When Li2Ca3NpO6 (space group C2/m, no. 12) is calculated with hybrid DFT (HSE06), the theoretical direct band gap is 3.74 eV.
When MgCl2·6H2O (space group C2/m, no. 12) is calculated with hybrid DFT (HSE06), the theoretical direct band gap is 6.48 eV and the theoretical SOC-corrected band gap is 6.47 eV.
When Na3Sr3AlAs4 (space group P63mc) is calculated with hybrid DFT (HSE06), the theoretical direct band gap is 1.45 eV and the theoretical SOC-corrected band gap is 1.42 eV.
When CaNpVO6 (space group P21/c, no. 14) is calculated with r2SCAN+U, the theoretical direct band gap is 2.37 eV and the theoretical SOC-corrected band gap is 2.25 eV.
When Sr2GaSbTe5 (space group Cmc21, no. 36) is calculated with hybrid DFT (HSE06), the theoretical direct band gap is 1.27 eV, the theoretical SOC-corrected band gap is 0.81 eV and the theoretical spin-orbit-corrected direct band-gap energy is 1.12 eV.
When LiB2PO6 (space group C2/c, no. 15) is calculated with hybrid DFT (HSE06), the theoretical direct band gap is 9.26 eV and the theoretical SOC-corrected band gap is 8.90 eV.
When Ti2O3 (space group C2/m) is calculated with hybrid DFT (HSE06), the theoretical direct band gap is 1.93 eV.
We ran hybrid DFT (HSE06) on AgInZrTe3 (space group P21/m, no. 11) and found that its theoretical direct band gap is 0.33 eV, its theoretical SOC-corrected band gap is 0.20 eV and its theoretical spin-orbit-corrected direct band-gap energy is 0.31 eV.